MgCd2ZnTe4 (space group Pmm2), Na substituting for Mg, 1 in 4 by PET-MAD-S 1.6 (machine-learned potential) → substitutional energy 0.81 eV
cubic perovskite SrFeO3 (space group Pm-3m), P substituting for O, 1 in 24 by HSE06 (remark: doubtful: it includes the strain energy of another functional's geometry) → substitutional energy -1.43 eV
(010)-oriented Rb$_2$NaMnO$_4$ surface (space group P2$_1$/m, No. 11), 11.9 Å slab by r2SCAN+rVV10 → ionization potential 3.80 eV
(110)-oriented Y$_2$NiZn surface (space group P4/mmm, No. 123), 12.1 Å slab by PBEsol → surface energy σ 1.21 J m-2